Calculated properties

* Cs2AgCoF6 (space group Fm-3m): PBE electronic DOS in a window of about ±0.2 eV centered on the Fermi energy 0.938 states/eV per atom, electron spin polarization in an energy window around E_F -73.37 %, largest atomic spin magnetic moment 2.834 Bohr magnetons
* TaWO4 (space group No. 65): PBE electronic DOS in a window of about ±0.2 eV centered on the Fermi energy 0.448 states/eV per atom
* In4AlP2Sb3 (space group R3m): PBE (remark: doubtful) electronic DOS in a window of about ±0.2 eV centered on the Fermi energy 0.045 states/eV per atom
* MnFeCo2Ni4 (space group No. 25), ε_biax = +1% in the (010) plane, all other strains zero: PBE electronic DOS in a window of about ±0.2 eV centered on the Fermi energy 0.897 states/eV per atom, electron spin polarization in an energy window around E_F -37.99 %, largest atomic spin magnetic moment 3.304 Bohr magnetons, strain-induced change in total energy 2.605 meV/atom, average in-plane normal stress (+ tensile, − compressive) 3.795 GPa
* LaFe2P2 (space group I4/mmm): r2SCAN electronic DOS in a window of about ±0.2 eV centered on the Fermi energy 0.691 states/eV per atom
* Sr2SnNbO6 (space group No. 123): r2SCAN electronic DOS in a window of about ±0.2 eV centered on the Fermi energy 0.351 states/eV per atom
* NiAg2 (space group No. 71): LDA electronic DOS in a window of about ±0.2 eV centered on the Fermi energy 0.591 states/eV per atom, average Fermi velocity 4.789 10⁵ m/s
* IrCoAl4 (space group No. 65), uniaxial strain ε = +0.75% along [100]: PBEsol electronic DOS in a window of about ±0.2 eV centered on the Fermi energy 0.422 states/eV per atom, strain-induced change in total energy 0.802 meV/atom, σ (uniaxial, tension positive) 2.376 GPa